{"compound": "ordered In0.5Ga0.5As", "system": "Ga primary knock-on atom (PKA), CuAu-ordered zinc blende structure, bonded to 4 As, 144-atom cell at 0 K, kicked about 3° off [111], 5° from pointing at a bonded neighbour, on a line that passes 0.2 Å from the As atom 2.5 Å ahead, one trajectory after a recoil of 13.1 eV", "method": "r2SCAN molecular dynamics", "time at which the potential energy reaches its maximum [fs]": 189.4, "PKA displacement magnitude Δr at maximum E_pot [Å]": 0.54, "minimum As–As distance reached in the cell [Å]": 2.13, "As–Ga distance of closest approach in the simulation cell [Å]": 1.69, "As–In distance of closest approach in the simulation cell [Å]": 2.43, "minimum Ga–Ga distance reached in the cell [Å]": 2.18}